Relaxed structures from a DFT study of the reaction O-InMe2* + OH → O-InMe(OH)* + Me (ligand's substitution by a radical; following O-H* + InMe3 → O-InMe2* + CH4; the grafted In is bonded to one O and one OH of the surface) on α-cristobalite SiO2(101) with 4.9 single silanols per nm²

They can include metastable forms, forms that only their symmetry keeps from distorting, and reference structures, such as a clean host or a free molecule. Many lattices were held, and may come from another functional. Learned potentials proposed many of the starting structures, and made any amorphous part.

A slab (2 C, 22 H, 1 In, 65 O and 32 Si atoms, net moment 1 μB), relaxed in r2SCAN+rVV10 with the first 40 atoms held:
122
Lattice="12.8567 0 0 -2.0524 12.6918 0 0 0 25" pbc="T T F"
H 7.08 2.814 6
H 3.353 5.987 6
H -0.375 9.16 6
H 8.755 12.333 6
H 1.73 0.184 6.474
H 10.859 3.357 6.474
H 7.132 6.53 6.474
H 3.405 9.703 6.474
O 5.86 1.102 7.332
O 2.133 4.275 7.332
O 11.262 7.448 7.332
O 7.535 10.621 7.332
Si 6.589 2.542 7.355
Si 2.862 5.715 7.355
Si -0.866 8.888 7.355
Si 8.264 12.061 7.355
Si 2.254 0.294 7.843
O 9.266 0.518 7.774
Si 11.383 3.467 7.843
O 5.539 3.691 7.774
Si 7.656 6.64 7.843
O 1.812 6.864 7.774
Si 3.929 9.813 7.843
O 10.942 10.037 7.774
O 0 2.816 7.898
O 9.129 5.989 7.898
O 5.402 9.162 7.898
O 1.675 12.335 7.898
Si 5.232 0.017 8.345
O 2.383 1.84 8.29
Si 1.505 3.19 8.345
O 11.512 5.013 8.29
Si 10.634 6.363 8.345
O 7.785 8.186 8.29
Si 6.907 9.536 8.345
O 4.058 11.358 8.29
O 7.806 2.577 8.414
O 4.078 5.75 8.414
O 0.351 8.923 8.414
O 9.48 12.096 8.414
Si 10.773 11.236 8.842
Si 9.103 1.72 8.85
O 10.41 2.672 8.866
Si 5.38 4.894 8.853
O 6.682 5.85 8.865
Si 1.65 8.069 8.858
O 2.958 9.016 8.866
O -0.776 12.187 8.87
O 5.283 0.628 9.835
O 1.545 3.789 9.847
O 10.688 7.007 9.822
O 6.935 10.171 9.83
O 8.876 1.16 10.344
O 10.512 10.62 10.313
O 5.202 4.335 10.357
O 1.44 7.542 10.375
O 9.246 5.32 11.213
Si 4.616 0.378 11.279
O 0.053 2.185 11.313
Si 0.908 3.556 11.311
Si 10.023 6.739 11.258
O 5.485 8.513 11.251
Si 6.277 9.926 11.279
O 1.749 11.67 11.253
O 3.622 1.615 11.582
O -0.074 4.802 11.629
O 8.999 7.942 11.594
O 5.272 11.135 11.632
Si 11.049 10.837 11.817
Si 9.398 1.349 11.865
Si 5.682 4.546 11.89
Si 1.923 7.75 11.909
O 10.855 0.681 12.02
O -0.349 10.177 11.986
O 7.163 3.947 12.125
O 3.391 7.115 12.113
O -1.676 12.397 12.185
O 9.546 2.913 12.263
O 5.777 6.111 12.287
O 5.757 0.371 12.427
Si 12.386 1.075 12.372
O 2.06 3.536 12.449
Si 8.716 4.293 12.359
O 11.173 6.758 12.398
Si 4.933 7.484 12.381
O 2.021 9.296 12.367
O 7.445 9.906 12.405
Si 1.149 10.673 12.392
Si 8.77 9.052 12.748
O 8.349 0.607 12.841
Si 3.414 2.701 12.77
O 4.641 3.756 12.834
Si -0.35 5.915 12.765
O 10.031 10.079 12.846
Si 5.064 12.256 12.793
O 0.889 6.948 12.873
O 8.946 5.012 13.812
O 1.193 11.408 13.812
O 12.577 1.653 13.869
O 5.074 8.175 13.851
H 3.605 1.006 14.134
O 3.272 1.913 14.185
H 9.847 4.95 14.16
O -0.697 5.205 14.192
H 8.683 7.359 14.202
H 5.97 8.282 14.197
O 8.536 8.315 14.181
H 4.544 10.7 14.291
O 4.964 11.566 14.254
H -0.279 4.355 14.378
H -0.058 0.941 14.52
H -1.3 9.008 14.57
H 10.534 11.487 14.696
H 0.452 8.513 14.964
O -1.779 12.065 15.247
C -0.516 8.861 15.307
In 0.089 11.335 15.533
H -0.801 8.679 16.337
H 2.106 10.767 17.214
C 1.222 11.39 17.343
H 1.522 12.423 17.522
H 0.615 11.03 18.171

A slab (2 C, 22 H, 1 In, 65 O and 32 Si atoms, net moment 1 μB), relaxed in r2SCAN+rVV10 with the first 40 atoms held:
122
Lattice="12.8567 0 0 -2.0524 12.6918 0 0 0 25" pbc="T T F"
H 7.08 2.814 6
H 3.353 5.987 6
H -0.375 9.16 6
H 8.755 12.333 6
H 1.73 0.184 6.474
H 10.859 3.357 6.474
H 7.132 6.53 6.474
H 3.405 9.703 6.474
O 5.86 1.102 7.332
O 2.133 4.275 7.332
O 11.262 7.448 7.332
O 7.535 10.621 7.332
Si 6.589 2.542 7.355
Si 2.862 5.715 7.355
Si -0.866 8.888 7.355
Si 8.264 12.061 7.355
Si 2.254 0.294 7.843
O 9.266 0.518 7.774
Si 11.383 3.467 7.843
O 5.539 3.691 7.774
Si 7.656 6.64 7.843
O 1.812 6.864 7.774
Si 3.929 9.813 7.843
O 10.942 10.037 7.774
O 0 2.816 7.898
O 9.129 5.989 7.898
O 5.402 9.162 7.898
O 1.675 12.335 7.898
Si 5.232 0.017 8.345
O 2.383 1.84 8.29
Si 1.505 3.19 8.345
O 11.512 5.013 8.29
Si 10.634 6.363 8.345
O 7.785 8.186 8.29
Si 6.907 9.536 8.345
O 4.058 11.358 8.29
O 7.806 2.577 8.414
O 4.078 5.75 8.414
O 0.351 8.923 8.414
O 9.48 12.096 8.414
Si 9.104 1.719 8.849
Si 5.381 4.895 8.847
O 10.409 2.672 8.867
O 6.682 5.849 8.867
Si 1.649 8.065 8.86
O 2.957 9.015 8.866
Si 10.775 11.238 8.853
O -0.773 12.188 8.868
O 5.25 0.641 9.837
O 1.563 3.804 9.837
O 10.684 7.002 9.824
O 6.933 10.171 9.828
O 8.874 1.153 10.341
O 5.201 4.322 10.349
O 10.525 10.678 10.347
O 1.446 7.502 10.364
O 0.102 2.097 11.203
O 9.245 5.299 11.204
O 5.492 8.489 11.235
O 1.798 11.595 11.216
Si 4.622 0.319 11.289
Si 0.89 3.506 11.269
Si 10.026 6.718 11.262
Si 6.282 9.905 11.275
O -0.124 4.714 11.609
O 8.998 7.911 11.613
O 5.266 11.102 11.64
O 3.576 1.506 11.677
Si 9.405 1.333 11.859
Si 5.704 4.536 11.871
Si 1.919 7.683 11.906
Si 11.055 10.839 11.868
O 10.869 0.681 12.008
O -0.336 10.194 11.993
O 7.171 3.921 12.122
O 3.403 7.071 12.109
O 9.552 2.894 12.264
O 5.79 6.091 12.286
O -1.685 12.388 12.323
O 5.784 0.365 12.412
Si 12.395 1.09 12.355
O 2.048 3.492 12.412
Si 8.726 4.276 12.355
O 11.18 6.707 12.396
Si 4.94 7.466 12.37
O 2.011 9.225 12.355
O 7.452 9.897 12.392
Si 1.183 10.626 12.386
Si 3.414 2.703 12.733
O 8.368 0.578 12.837
O 4.656 3.728 12.814
Si -0.361 5.832 12.756
O 0.901 6.839 12.849
Si 8.768 9.035 12.757
Si 5.076 12.233 12.791
O 10.038 10.035 12.851
O -0.293 1.849 13.772
O 8.946 4.985 13.812
O 5.109 8.157 13.837
O 1.323 11.351 13.782
H -0.445 4.143 14.212
H 9.853 4.941 14.152
O -0.697 5.078 14.162
H 8.694 7.372 14.245
H 6.017 8.245 14.16
O 8.447 8.304 14.178
O 3.321 2.03 14.254
H 4.612 10.658 14.286
O 4.955 11.559 14.259
H 0.201 1.319 14.475
H 3.823 2.532 14.907
H -1.61 12.196 15.316
In 0.916 12.574 15.335
O 0.968 0.305 15.422
H -0.544 9.877 15.559
H 5.474 0.197 16.228
H 1.168 9.725 16.262
C 0.163 10.118 16.344
C 4.518 0.33 16.737
H 4.424 1.354 17.103
H -0.203 10.467 17.301
H 2.41 12.342 17.588

A slab (2 C, 22 H, 1 In, 65 O and 32 Si atoms, net moment 1 μB), relaxed in r2SCAN+rVV10 with the first 40 atoms held:
122
Lattice="12.8567 0 0 -2.0524 12.6918 0 0 0 25" pbc="T T F"
H 7.08 2.814 6
H 3.353 5.987 6
H -0.375 9.16 6
H 8.755 12.333 6
H 1.73 0.184 6.474
H 10.859 3.357 6.474
H 7.132 6.53 6.474
H 3.405 9.703 6.474
O 5.86 1.102 7.332
O 2.133 4.275 7.332
O 11.262 7.448 7.332
O 7.535 10.621 7.332
Si 6.589 2.542 7.355
Si 2.862 5.715 7.355
Si -0.866 8.888 7.355
Si 8.264 12.061 7.355
Si 2.254 0.294 7.843
O 9.266 0.518 7.774
Si 11.383 3.467 7.843
O 5.539 3.691 7.774
Si 7.656 6.64 7.843
O 1.812 6.864 7.774
Si 3.929 9.813 7.843
O 10.942 10.037 7.774
O 0 2.816 7.898
O 9.129 5.989 7.898
O 5.402 9.162 7.898
O 1.675 12.335 7.898
Si 5.232 0.017 8.345
O 2.383 1.84 8.29
Si 1.505 3.19 8.345
O 11.512 5.013 8.29
Si 10.634 6.363 8.345
O 7.785 8.186 8.29
Si 6.907 9.536 8.345
O 4.058 11.358 8.29
O 7.806 2.577 8.414
O 4.078 5.75 8.414
O 0.351 8.923 8.414
O 9.48 12.096 8.414
Si 1.649 8.068 8.849
Si 10.777 11.24 8.844
Si 9.108 1.719 8.852
O 10.409 2.678 8.865
Si 5.376 4.89 8.855
O 6.68 5.845 8.868
O 2.957 9.016 8.87
O -0.771 12.188 8.869
O 5.308 0.649 9.825
O 1.557 3.833 9.823
O 10.656 6.995 9.832
O 6.899 10.149 9.843
O 8.946 1.13 10.345
O 5.166 4.304 10.347
O 10.536 10.668 10.335
O 1.415 7.52 10.353
O 0.14 2.107 11.195
O 1.869 11.601 11.2
Si 4.671 0.347 11.27
Si 0.908 3.53 11.26
O 9.221 5.335 11.269
Si 10.017 6.742 11.291
Si 6.314 9.9 11.33
O 5.548 8.472 11.353
O 3.601 1.519 11.59
O -0.129 4.713 11.623
O 9.024 7.953 11.669
O 5.29 11.085 11.73
Si -1.74 10.847 11.83
Si 9.447 1.353 11.871
Si 5.677 4.464 11.878
Si 1.949 7.664 11.871
O -0.269 10.193 11.924
O 7.155 3.84 12.049
O 3.42 7.031 12.005
O 10.919 0.726 12.112
O 9.577 2.922 12.229
Si 12.468 1.086 12.345
O 5.785 6.016 12.301
Si 1.242 10.616 12.324
O -1.598 12.401 12.252
O 5.804 0.377 12.416
O 2.068 3.525 12.389
Si 8.68 4.26 12.363
O 11.207 6.726 12.394
Si 4.948 7.392 12.409
O 2.053 9.205 12.374
O 7.529 9.945 12.398
Si 3.384 2.644 12.733
O 8.401 0.602 12.833
O 4.651 3.641 12.831
Si -0.344 5.847 12.753
O 0.933 6.845 12.839
Si 8.842 9.099 12.806
Si 5.104 12.264 12.838
O 10.144 10.064 12.856
O 1.318 11.367 13.749
O -0.15 1.789 13.803
O 8.771 4.885 13.857
O 5.106 7.926 13.925
H 3.275 0.928 14.11
H 0.775 1.797 14.095
O 3.047 1.87 14.135
H 9.649 5.104 14.192
O -0.628 5.154 14.199
H -0.442 4.208 14.265
H 4.439 8.539 14.3
O 8.715 8.477 14.295
O 4.99 11.709 14.344
H 7.915 7.972 14.481
H -0.752 9.235 14.521
H 4.466 10.915 14.562
H 0.573 7.986 14.918
C -0.141 8.729 15.264
O 3.46 9.61 15.288
In 1.618 10.489 15.54
H 3.882 9.406 16.131
H -0.534 8.645 16.27
H -0.093 11.596 17.305
C 0.958 11.327 17.4
H 1.563 12.217 17.574
H 1.1 10.607 18.204

A slab (2 C, 22 H, 1 In, 65 O and 32 Si atoms, net moment 1 μB), relaxed in r2SCAN+rVV10 with the first 40 atoms held:
122
Lattice="12.8567 0 0 -2.0524 12.6918 0 0 0 25" pbc="T T F"
H 7.08 2.814 6
H 3.353 5.987 6
H -0.375 9.16 6
H 8.755 12.333 6
H 1.73 0.184 6.474
H 10.859 3.357 6.474
H 7.132 6.53 6.474
H 3.405 9.703 6.474
O 5.86 1.102 7.332
O 2.133 4.275 7.332
O 11.262 7.448 7.332
O 7.535 10.621 7.332
Si 6.589 2.542 7.355
Si 2.862 5.715 7.355
Si -0.866 8.888 7.355
Si 8.264 12.061 7.355
Si 2.254 0.294 7.843
O 9.266 0.518 7.774
Si 11.383 3.467 7.843
O 5.539 3.691 7.774
Si 7.656 6.64 7.843
O 1.812 6.864 7.774
Si 3.929 9.813 7.843
O 10.942 10.037 7.774
O 0 2.816 7.898
O 9.129 5.989 7.898
O 5.402 9.162 7.898
O 1.675 12.335 7.898
Si 5.232 0.017 8.345
O 2.383 1.84 8.29
Si 1.505 3.19 8.345
O 11.512 5.013 8.29
Si 10.634 6.363 8.345
O 7.785 8.186 8.29
Si 6.907 9.536 8.345
O 4.058 11.358 8.29
O 7.806 2.577 8.414
O 4.078 5.75 8.414
O 0.351 8.923 8.414
O 9.48 12.096 8.414
Si 10.776 11.24 8.844
Si 9.104 1.72 8.851
O 10.41 2.672 8.867
Si 5.38 4.894 8.852
O 6.683 5.85 8.865
Si 1.65 8.065 8.854
O 2.956 9.017 8.868
O -0.773 12.189 8.871
O 5.236 0.644 9.838
O 1.549 3.794 9.841
O 10.689 7.003 9.824
O 6.949 10.164 9.831
O 8.886 1.155 10.348
O 10.525 10.659 10.331
O 5.203 4.33 10.353
O 1.442 7.495 10.354
O 9.282 5.265 11.195
O 5.484 8.479 11.214
O 1.772 11.646 11.242
Si 4.616 0.371 11.309
O 0.118 2.104 11.269
Si 0.916 3.514 11.297
Si 10.03 6.699 11.256
Si 6.283 9.889 11.27
O -0.112 4.724 11.627
O 8.978 7.871 11.606
O 5.277 11.09 11.629
O 3.608 1.567 11.712
Si 11.056 10.811 11.845
Si 9.412 1.319 11.87
Si 5.7 4.531 11.882
Si 1.932 7.685 11.887
O 10.881 0.672 12.018
O -0.335 10.155 11.983
O 7.179 3.922 12.103
O 3.405 7.061 12.096
O 9.553 2.877 12.295
O 5.809 6.096 12.283
O 2.038 9.237 12.311
O -1.667 12.353 12.31
O 5.804 0.358 12.403
Si 12.41 1.053 12.372
O 2.062 3.53 12.433
Si 8.729 4.262 12.352
O 11.182 6.72 12.395
Si 4.944 7.456 12.354
O 7.442 9.852 12.404
Si 1.182 10.617 12.353
Si 8.768 8.999 12.746
O 8.384 0.546 12.842
Si 3.419 2.725 12.84
O 4.667 3.753 12.836
Si -0.351 5.856 12.752
O 0.897 6.883 12.849
O 10.035 10.008 12.822
Si 5.08 12.214 12.787
O 12.577 1.72 13.841
O 8.948 5.002 13.797
O 5.094 8.172 13.816
O 1.281 11.319 13.779
H 9.852 4.948 14.141
O -0.687 5.142 14.183
H 8.682 7.32 14.206
H 5.992 8.219 14.17
O 8.526 8.275 14.188
H 4.716 10.567 14.223
O 4.948 11.503 14.239
O 3.328 2.16 14.343
H -0.349 4.244 14.294
H 0.293 1.211 14.463
H -0.592 9.035 14.451
H 2.591 1.586 14.627
H 10.922 10.025 15.263
C -1.034 9.428 15.361
O 1.452 0.442 15.48
In 0.52 11.403 15.606
H 1.256 0.81 16.349
H -0.862 8.893 16.288
H 1.84 9.797 17.314
C 1.364 10.763 17.47
H 2.103 11.507 17.767
H 0.577 10.687 18.218

A slab (2 C, 22 H, 1 In, 65 O and 32 Si atoms, net moment 1 μB), relaxed in r2SCAN+rVV10 with the first 40 atoms held:
122
Lattice="12.8567 0 0 -2.0524 12.6918 0 0 0 25" pbc="T T F"
H 7.08 2.814 6
H 3.353 5.987 6
H -0.375 9.16 6
H 8.755 12.333 6
H 1.73 0.184 6.474
H 10.859 3.357 6.474
H 7.132 6.53 6.474
H 3.405 9.703 6.474
O 5.86 1.102 7.332
O 2.133 4.275 7.332
O 11.262 7.448 7.332
O 7.535 10.621 7.332
Si 6.589 2.542 7.355
Si 2.862 5.715 7.355
Si -0.866 8.888 7.355
Si 8.264 12.061 7.355
Si 2.254 0.294 7.843
O 9.266 0.518 7.774
Si 11.383 3.467 7.843
O 5.539 3.691 7.774
Si 7.656 6.64 7.843
O 1.812 6.864 7.774
Si 3.929 9.813 7.843
O 10.942 10.037 7.774
O 0 2.816 7.898
O 9.129 5.989 7.898
O 5.402 9.162 7.898
O 1.675 12.335 7.898
Si 5.232 0.017 8.345
O 2.383 1.84 8.29
Si 1.505 3.19 8.345
O 11.512 5.013 8.29
Si 10.634 6.363 8.345
O 7.785 8.186 8.29
Si 6.907 9.536 8.345
O 4.058 11.358 8.29
O 7.806 2.577 8.414
O 4.078 5.75 8.414
O 0.351 8.923 8.414
O 9.48 12.096 8.414
Si 10.775 11.238 8.848
Si 9.108 1.721 8.85
O 10.41 2.679 8.864
Si 5.377 4.89 8.856
O 6.68 5.847 8.868
Si 1.648 8.069 8.854
O 2.959 9.013 8.869
O -0.773 12.187 8.869
O 5.302 0.63 9.833
O 1.55 3.827 9.826
O 10.682 7.004 9.822
O 6.897 10.15 9.844
O 8.941 1.154 10.349
O 10.516 10.668 10.336
O 5.176 4.306 10.351
O 1.418 7.536 10.365
O 0.129 2.099 11.204
O 9.193 5.327 11.187
O 1.821 11.599 11.202
Si 4.645 0.333 11.274
Si 0.896 3.524 11.262
Si 10 6.73 11.251
O 5.513 8.491 11.34
Si 6.288 9.921 11.324
O 3.59 1.527 11.571
O -0.142 4.712 11.614
O 8.991 7.936 11.599
O 5.285 11.117 11.72
Si 11.067 10.831 11.847
Si 9.42 1.377 11.88
Si 5.652 4.478 11.891
Si 1.902 7.694 11.9
O -0.318 10.187 11.946
O 10.889 0.753 12.13
O 7.142 3.897 12.109
O 3.375 7.064 12.073
O 9.556 2.948 12.252
Si 8.682 4.3 12.34
O 5.737 6.039 12.301
O -1.658 12.384 12.279
O 5.764 0.356 12.436
Si 12.443 1.088 12.36
O 2.053 3.524 12.393
O 11.155 6.706 12.388
Si 4.911 7.421 12.395
O 1.998 9.228 12.413
O 7.487 9.922 12.412
Si 1.185 10.645 12.356
Si 3.368 2.634 12.73
Si -0.383 5.841 12.744
O 8.358 0.641 12.826
O 4.629 3.645 12.833
O 0.878 6.854 12.843
Si 8.793 9.042 12.767
O 10.077 10.029 12.85
Si 5.082 12.272 12.86
O -0.166 1.802 13.811
O 8.886 5.032 13.79
O 1.233 11.432 13.752
O 4.972 8.023 13.91
H 3.209 0.886 14.065
H 0.757 1.79 14.109
O 3.037 1.841 14.121
H 9.779 4.966 14.158
O -0.704 5.126 14.175
H 8.663 7.34 14.202
O 8.531 8.297 14.188
H -0.434 4.202 14.263
H 5.83 8.286 14.265
O 5.037 11.721 14.356
H -0.58 9.174 14.658
H 4.453 11 14.71
H 3.658 9.135 14.847
H 0.776 7.984 15.114
C 0.046 8.724 15.422
O 3.5 9.873 15.457
In 1.661 10.665 15.607
H -0.327 8.699 16.439
H 3.079 0.052 17.156
H -0.326 11.581 17.179
C 0.755 11.691 17.249
H 1.122 11.284 18.19

A slab (1 C, 19 H, 1 In, 65 O and 32 Si atoms), relaxed in r2SCAN+rVV10 with the first 40 atoms held:
118
Lattice="12.8567 0 0 -2.0524 12.6918 0 0 0 25" pbc="T T F"
H 7.08 2.814 6
H 3.353 5.987 6
H -0.375 9.16 6
H 8.755 12.333 6
H 1.73 0.184 6.474
H 10.859 3.357 6.474
H 7.132 6.53 6.474
H 3.405 9.703 6.474
O 5.86 1.102 7.332
O 2.133 4.275 7.332
O 11.262 7.448 7.332
O 7.535 10.621 7.332
Si 6.589 2.542 7.355
Si 2.862 5.715 7.355
Si -0.866 8.888 7.355
Si 8.264 12.061 7.355
Si 2.254 0.294 7.843
O 9.266 0.518 7.774
Si 11.383 3.467 7.843
O 5.539 3.691 7.774
Si 7.656 6.64 7.843
O 1.812 6.864 7.774
Si 3.929 9.813 7.843
O 10.942 10.037 7.774
O 0 2.816 7.898
O 9.129 5.989 7.898
O 5.402 9.162 7.898
O 1.675 12.335 7.898
Si 5.232 0.017 8.345
O 2.383 1.84 8.29
Si 1.505 3.19 8.345
O 11.512 5.013 8.29
Si 10.634 6.363 8.345
O 7.785 8.186 8.29
Si 6.907 9.536 8.345
O 4.058 11.358 8.29
O 7.806 2.577 8.414
O 4.078 5.75 8.414
O 0.351 8.923 8.414
O 9.48 12.096 8.414
Si 9.109 1.72 8.854
O 10.408 2.677 8.866
Si 5.378 4.894 8.856
O 6.681 5.849 8.865
Si 1.651 8.065 8.854
O 2.956 9.019 8.865
Si 10.777 11.236 8.853
O -0.775 12.191 8.866
O 5.222 0.642 9.839
O 1.522 3.843 9.816
O 10.657 7.011 9.821
O 6.955 10.179 9.82
O 1.459 7.483 10.348
O 10.546 10.652 10.34
O 8.939 1.15 10.361
O 5.193 4.34 10.363
O 0.089 2.164 11.239
O 9.192 5.344 11.224
O 5.45 8.525 11.204
Si 6.26 9.926 11.242
Si 4.542 0.421 11.292
Si 0.855 3.594 11.258
Si 9.977 6.762 11.256
O 1.696 11.707 11.283
O 5.248 11.149 11.549
O -0.183 4.794 11.58
O 8.949 7.965 11.587
O 3.581 1.662 11.655
Si 9.416 1.373 11.895
Si 5.653 4.557 11.903
Si 1.916 7.715 11.886
Si 11.051 10.846 11.869
O 3.393 7.109 12.148
O -0.349 10.197 12.06
O 10.883 0.779 12.181
O 7.126 3.951 12.16
O -1.674 12.412 12.24
O 9.496 2.937 12.28
O 5.779 6.129 12.28
O 2.038 9.276 12.258
O 5.741 0.413 12.4
Si 12.45 1.121 12.388
O 2.013 3.649 12.377
Si 8.675 4.323 12.379
O 11.129 6.78 12.393
Si 4.935 7.501 12.36
O 7.39 9.942 12.4
Si 1.171 10.647 12.418
Si -0.402 5.913 12.732
Si 8.723 9.081 12.741
Si 5.032 12.278 12.677
O 8.35 0.568 12.827
Si 3.324 2.791 12.804
O 0.867 6.912 12.828
O 9.986 10.082 12.831
O 4.604 3.791 12.857
O -0.126 1.792 13.844
O 8.924 5.028 13.832
O 5.181 8.246 13.804
O 1.335 11.271 13.865
H 0.799 1.776 14.144
H 9.84 4.991 14.149
O -0.754 5.185 14.149
H 6.085 8.157 14.144
H 5.113 10.549 14.116
O 4.759 11.456 14.106
O 2.934 2.163 14.229
O 8.366 8.344 14.153
H -0.345 4.328 14.319
H 8.718 7.455 14.283
H 3.596 1.617 14.753
In 2.742 11.413 15.305
O 4.633 0.728 15.551
H 3.398 8.92 16.034
H 5.158 1.141 16.24
C 3.314 9.837 16.619
H 4.277 10.07 17.072
H 2.567 9.704 17.401

A slab (1 C, 19 H, 1 In, 65 O and 32 Si atoms), relaxed in r2SCAN+rVV10 with the first 40 atoms held:
118
Lattice="12.8567 0 0 -2.0524 12.6918 0 0 0 25" pbc="T T F"
H 7.08 2.814 6
H 3.353 5.987 6
H -0.375 9.16 6
H 8.755 12.333 6
H 1.73 0.184 6.474
H 10.859 3.357 6.474
H 7.132 6.53 6.474
H 3.405 9.703 6.474
O 5.86 1.102 7.332
O 2.133 4.275 7.332
O 11.262 7.448 7.332
O 7.535 10.621 7.332
Si 6.589 2.542 7.355
Si 2.862 5.715 7.355
Si -0.866 8.888 7.355
Si 8.264 12.061 7.355
Si 2.254 0.294 7.843
O 9.266 0.518 7.774
Si 11.383 3.467 7.843
O 5.539 3.691 7.774
Si 7.656 6.64 7.843
O 1.812 6.864 7.774
Si 3.929 9.813 7.843
O 10.942 10.037 7.774
O 0 2.816 7.898
O 9.129 5.989 7.898
O 5.402 9.162 7.898
O 1.675 12.335 7.898
Si 5.232 0.017 8.345
O 2.383 1.84 8.29
Si 1.505 3.19 8.345
O 11.512 5.013 8.29
Si 10.634 6.363 8.345
O 7.785 8.186 8.29
Si 6.907 9.536 8.345
O 4.058 11.358 8.29
O 7.806 2.577 8.414
O 4.078 5.75 8.414
O 0.351 8.923 8.414
O 9.48 12.096 8.414
Si 5.382 4.897 8.844
Si 9.104 1.719 8.85
O 10.409 2.672 8.866
O 6.682 5.851 8.867
Si 1.649 8.065 8.86
O 2.956 9.017 8.866
Si 10.775 11.238 8.853
O -0.773 12.189 8.868
O 5.243 0.629 9.844
O 1.559 3.803 9.837
O 10.685 7.006 9.822
O 6.931 10.18 9.823
O 8.882 1.153 10.344
O 5.208 4.322 10.346
O 10.523 10.671 10.343
O 1.452 7.494 10.36
O 0.116 2.092 11.222
O 9.258 5.299 11.204
O 5.482 8.507 11.226
Si 4.624 0.327 11.304
Si 0.887 3.51 11.27
Si 10.03 6.724 11.262
Si 6.279 9.918 11.271
O 1.79 11.611 11.278
O -0.136 4.709 11.609
O 8.995 7.908 11.612
O 5.267 11.118 11.639
O 3.59 1.527 11.688
Si 9.417 1.335 11.862
Si 5.723 4.556 11.86
Si 1.929 7.674 11.902
Si 11.06 10.822 11.864
O 10.88 0.682 12.015
O -0.332 10.173 11.976
O 7.183 3.927 12.118
O 3.415 7.063 12.101
O 9.563 2.896 12.264
O 5.817 6.112 12.261
O 2.021 9.217 12.346
O -1.673 12.372 12.314
O 5.789 0.381 12.426
Si 12.41 1.074 12.366
O 2.054 3.518 12.406
Si 8.739 4.278 12.356
O 11.187 6.718 12.392
Si 4.949 7.475 12.361
O 7.45 9.904 12.385
Si 1.174 10.603 12.416
Si 3.427 2.744 12.719
O 8.376 0.584 12.84
O 4.665 3.767 12.809
Si -0.361 5.834 12.754
O 0.915 6.823 12.841
Si 8.762 9.035 12.754
O 10.037 10.028 12.845
Si 5.084 12.243 12.795
O -0.263 1.81 13.793
O 8.956 4.986 13.812
O 5.12 8.158 13.83
O 1.271 11.264 13.851
H -0.437 4.155 14.228
H 9.861 4.942 14.157
O -0.706 5.083 14.159
H 6.028 8.24 14.156
O 8.421 8.307 14.171
O 3.35 2.093 14.256
H 8.698 7.386 14.26
H 4.614 10.67 14.299
O 4.958 11.57 14.264
H 0.232 1.27 14.485
H 3.86 2.611 14.891
H -1.459 12.105 15.236
In 1.019 12.682 15.262
O 1.053 0.242 15.411
H 5.556 0.179 16.235
C 4.589 0.31 16.721
H 4.509 1.313 17.142
H 2.436 12.278 17.529
